| Crystal | Case | Method | Remark | Binding energy to the surface (negative if bound) [eV] |
|---|---|---|---|---|
| MoF6 adsorbed on hydroxylated monoclinic HfO2(-111), with 2.3 terminal OH and 2.3 bridging OH per nm² | coverage 0.76 per nm², intact | RPBE-D3//r2SCAN+rVV10 | not checked against measurements; partly dissociated, with a bond stretched by over 18% | -1.39 |